| Crystal | Space group | Method | Remark | Result |
|---|---|---|---|---|
| Mg4HfZr3Rh4Ga4 | P-43m | DFT (PBEsol) | doubtful: the k-mesh, or the interpolation on it, may be too coarse | reflectance at 589 nm 48.03 %; refractive index at 589 nm 3.341; extinction coefficient at 589 nm 2.621 |
| In4GaP3As2 | No. 44 | PET-OMAD-S (machine-learned potential) | without LO-TO splitting | highest zone-center phonon 339 cm-1 |